Computed values

When Fe4Ni4Rh5 (space group I4/m) is calculated with DFT (r2SCAN), the DOS(EF) is 0.63 per eV per atom. We ran DFT (r2SCAN) on Ni2PtCu2Zn2 (space group C2/m) and found that its DOS(EF) is 0.57 per eV per atom. We ran DFT (r2SCAN) on La2Cu3AgSn4 (space group P-4m2) and found that its DOS(EF) is 0.35 per eV per atom. When AgAl8 (space group I4/mmm) is calculated with DFT (r2SCAN), the DOS(EF) is 0.32 per eV per atom.